Calculated properties

Task: estimate the SevenNet-0 (machine-learned potential) result for half-Heusler NiSbY.
Answer: longitudinal sound velocity vl (polycrystalline) 4.415 km/s, S-wave velocity of the polycrystalline material 2.160 km/s and Debye temperature ΘD from the average sound velocity 259.9 K

Task: estimate the r2SCAN meta-GGA result for orthorhombic As3Ga5InP3 (space group Pmm2).
Answer: longitudinal sound velocity vl (polycrystalline) 5.412 km/s, S-wave velocity of the polycrystalline material 3.150 km/s and Debye temperature ΘD from the average sound velocity 369.4 K

Task: estimate the PET-OMAD-S (machine-learned potential) result for Be3HgS4 (space group P-43m).
Answer: longitudinal sound velocity vl (polycrystalline) 5.621 km/s, S-wave velocity of the polycrystalline material 3.045 km/s and Debye temperature ΘD from the average sound velocity 396.5 K

Task: estimate the SevenNet-l3i5 (machine-learned potential) result for cubic GeIrMnMo (space group F-43m).
Answer: longitudinal sound velocity vl (polycrystalline) 4.448 km/s, S-wave velocity of the polycrystalline material 1.446 km/s and Debye temperature ΘD from the average sound velocity 202.6 K

Task: estimate the PET-OMat-S (machine-learned potential) result for cubic AgF6TlV (space group F-43m).
Answer: longitudinal sound velocity vl (polycrystalline) 3.099 km/s, S-wave velocity of the polycrystalline material 1.288 km/s and Debye temperature ΘD from the average sound velocity 164.8 K

Q: What does SG4 give for cubic Ca8Pt (space group Fm-3m)?
A: The longitudinal sound velocity vl (polycrystalline) is 3.707 km/s, the S-wave velocity of the polycrystalline material is 2.053 km/s and the Debye temperature ΘD from the average sound velocity is 202.2 K.

Q: What does GFN1-xTB (tight binding) give for cubic GePd7 (space group Fm-3m)?
A: The longitudinal sound velocity vl (polycrystalline) is 3.678 km/s, the S-wave velocity of the polycrystalline material is 0.922 km/s and the Debye temperature ΘD from the average sound velocity is 126.2 K.

Task: estimate the r2SCAN meta-GGA result for orthorhombic MoPt3 (space group Pmmm).
Answer: longitudinal sound velocity vl (polycrystalline) 4.979 km/s, S-wave velocity of the polycrystalline material 2.661 km/s and Debye temperature ΘD from the average sound velocity 357.4 K

Q: What does DFT (PBEsol) give for cubic Na3Te4V (space group I-43m)?
A: The longitudinal sound velocity vl (polycrystalline) is 2.377 km/s, the S-wave velocity of the polycrystalline material is 0.902 km/s and the Debye temperature ΘD from the average sound velocity is 98.77 K.

Q: What does DFT (PBEsol) give for Fe3Pd4 (space group C2/m)?
A: The longitudinal sound velocity vl (polycrystalline) is 5.016 km/s, the S-wave velocity of the polycrystalline material is 2.254 km/s and the Debye temperature ΘD from the average sound velocity is 318.3 K.

Q: What does DFT (PBEsol) give for monoclinic CCsN (space group Cc) (at 0.5 GPa) (remark: doubtful)?
A: The longitudinal sound velocity vl (polycrystalline) is 2.556 km/s, the S-wave velocity of the polycrystalline material is 1.083 km/s and the Debye temperature ΘD from the average sound velocity is 118.2 K.

Task: estimate the DFT (PBEsol) result for orthorhombic K2O (space group Pnma).
Answer: longitudinal sound velocity vl (polycrystalline) 4.045 km/s, S-wave velocity of the polycrystalline material 2.203 km/s and Debye temperature ΘD from the average sound velocity 270.5 K